Calculated properties

1. thermal ALD of Rh on Rh(111) from RhF6, then HCHO, doses: 10 Pa for 2 s then 100 Pa for 10 s, with 5 s purges: a mean-field microkinetic model on r²SCAN+rVV10//rev-vdW-DF2 (worse than guessing on published processes) (remark: this model missed its lab check; saturation is unsure, as dense layers rebuild the surface; the slab's lower magnetic state isn't used; the window has gaps) highest temperature of the ALD window (scanned from 50 to 400 °C) 400 °C
2. thermal ALD of Ru on Ru(10-11) from Ru(tmm)(CO)3, then NH3, doses: 10 Pa for 2 s then 100 Pa for 10 s, with 5 s purges, tmm: trimethylenemethane: a mean-field microkinetic model on optB88-vdW//rev-vdW-DF2 (worse than guessing on published processes) (remark: this model missed its lab check; the model has no sink for the precursor's carbon, so any that stays limits growth; no sign that the precursor is stable) highest temperature of the ALD window (scanned from 50 to 400 °C) 400 °C